Computed values

With r2SCAN with a full core hole, we obtain for an O atom (of a hydroxyl; neighbours Ga at 1.93 Å (which has 4 O), Ga at 1.95 Å (5 O); H at 0.978 Å; 0.98 Å from the defect) at interstitial H (charge +1; as a hydroxyl; nearest metals Ga at 2.4 Å, Ga at 2.5 Å, Zn at 2.7 Å, Ga at 3.0 Å and Ga at 3.1 Å) in InGaZnO4 (amorphous) (1 eV broadening, energies calibrated against the measured ZnO peak) (remark: such values missed their lab check; a learned potential made the glass) an O K-edge absorption onset at a cross section of 0.25 Mb of 534.45 eV, an intensity-weighted mean energy of the O K-edge absorption (528–548 eV) of 539.16 eV, an E_peak (O K-edge XAS, peak 1 of 2) of 536.8 eV and an energy position of oxygen K-edge XANES peak 2 of 2 of 538.5 eV.